Formula; Space group; System; Theory; Ionization potential [eV]
Hf1 Pt1 Se6 Sn1; -; Pb incorporated on the Sn sublattice in a sheet, 1 of 4 replaced; r²SCAN; 6.1
HgZnSSe; R3m; (11-20) surface, 6.0 Å film; PBEsol; 5.7